First-principles data

LDA gives layered hexagonal (held flat) GaN with Y on 33.3% of the cation sites (clamped to the wurtzite phase's (0001) plane at -2% biaxial strain, one quasi-random Ga32Y16N48 cell) (remark: not checked against measurements) an energy relative to the wurtzite film of 401.4 meV per formula unit.

PBEsol gives h-BN-like layered hexagonal ZnO (layers held flat) (wz (0001) in-plane lattice, ε∥ = +1%) (remark: not checked against measurements) an energy relative to the wurtzite film of 198.6 meV per formula unit.